Compound; Symmetry; Theory; Energy of mixing from Na2H4BO4Cl and Na2H4InO4Cl in the P4/nmm structure [meV/atom]
B1 Cl2 H8 In1 Na4 O8; P-4m2; HSE06; 0.793